We ran harmonic transition-state theory on rev-vdW-DF2 on Ru(PF₃)₂* → Ru(PF₃)* + PF₃* on Al-terminated RuAl(100) (remark: this method missed its lab check on barriers; an adsorbate has partly split) and found that its log10 of the backward rate constant in s⁻¹ (300 °C, per site at unit coverages) is -0.4.
When MoO₂I₂* → MoO₂I* + I* on Mo(110) precovered with 8.9 C/nm² (periodic surface cell of 1.12 square nanometres) is calculated with harmonic transition-state theory on rev-vdW-DF2 (remark: this method missed its lab check on clean surfaces' barriers; the surface itself rearranges; the layer rearranges into a higher form than its reference, and a lower one may exist; the layer has a lower arrangement that the search missed; may include a further rebuilding of the surface; the products may have a lower form, or attract), the log10 of the backward rate constant in s⁻¹ (300 °C, per site at unit coverages) is 11.0.
When the elementary step CNH₂* → NH₂* + C* on NbSi₂(101̄2) with Si termination is calculated with harmonic transition-state theory on optB88-vdW//rev-vdW-DF2 (remark: the same calculation in rev-vdW-DF2 missed its lab check on barriers), the log10 of the backward rate constant in s⁻¹ (300 °C, per site at unit coverages) is -2.8.
We ran harmonic transition-state theory on r2SCAN+rVV10//rev-vdW-DF2 on the reaction Si2* → 2 Si* on Ni/Si-terminated NiSi(111) (remark: the same calculation in rev-vdW-DF2 missed its lab check on barriers; the barrier may be far too high, as the path may not begin at the reactant's lowest pose) and found that its log10 of the backward rate constant in s⁻¹ (300 °C, per site at unit coverages) is 0.1.